Formula	Space group	Case	Functional	Calculated direct band gap [eV]
ZnCN2	P6_3/mmc	-	DD-PBE0	3.508
RbCN	Pmmn	in the unit cell of KCN	hybrid DFT (HSE06)	6.969
CSe2	P42/mnm	at 1.5 GPa	HSE06+D3	2.682
CsKNaSb	P-3m1	-	DFT (PBEsol)	0.508